DFT results

formula	space group	system	theory	remark	result
PtSe4Ta	P2/m, monoclinic	-	PBE+D3(BJ)	-	density of electronic states g(E) within roughly 0.2 eV on either side of the Fermi level 0.553 states/eV per atom
MoRu	P-3m1, trigonal	-	DFT-r2SCAN	-	density of electronic states g(E) within roughly 0.2 eV on either side of the Fermi level 0.979 states/eV per atom
YNi2B2C	I4/mmm	-	DFT-PBEsol	-	density of electronic states g(E) within roughly 0.2 eV on either side of the Fermi level 0.479 states/eV per atom
Co2NiTi	P4/mmm, tetragonal	+0.8% biaxial strain in the (100) plane	DFT (LDA)	-	density of electronic states g(E) within roughly 0.2 eV on either side of the Fermi level 1.094 states/eV per atom; Fermi-surface average of v_F 2.219 10⁵ m/s; spin polarization ratio near the Fermi energy -30.89 %; largest local magnetic moment (spin contribution) 0.751 Bohr magnetons
AlPtCu2	P2/m	-	DFT-PBEsol	-	density of electronic states g(E) within roughly 0.2 eV on either side of the Fermi level 0.336 states/eV per atom; Fermi-surface average of v_F 6.633 10⁵ m/s
ZrNbTi2Si4	Pmm2	at 10 GPa	WC	-	density of electronic states g(E) within roughly 0.2 eV on either side of the Fermi level 0.516 states/eV per atom
NbSnTe4	-	2D sheet	DFT-PBEsol	-	density of electronic states g(E) within roughly 0.2 eV on either side of the Fermi level 0.345 states/eV per atom
Mg2AsTe2	P63/mmc	-	optB88-vdW	doubtful	density of electronic states g(E) within roughly 0.2 eV on either side of the Fermi level 0.712 states/eV per atom